First-principles data

Within r2SCAN+rVV10, bis(ethylcyclopentadienyl)ruthenium adsorbed on monoclinic HfO2(-111) hydroxylated to 2.3 OH/nm² at terminal sites and 2.3 OH/nm² at bridging sites (slab cell with a surface area of 1.31 nm²) is found to have a shortest distance from the molecule's C to the surface's Hf of 2.87 Å and a net Bader charge of the adsorbed molecule of 0.04 e.